Formula	Space group	Functional	Distance to the next valence band [eV]
LiPmTe₂	R3̄m, #166	r²SCAN+rVV10	0.07
CaIn₂SnBr₆	R3, #146	r²SCAN+rVV10	0.14
Ag₂HgSiSe₂S₂	C2, #5	DFT-r2SCAN	0.41
Li₇O₂Cl₃	I4/mmm, #139	DFT-r2SCAN	0.00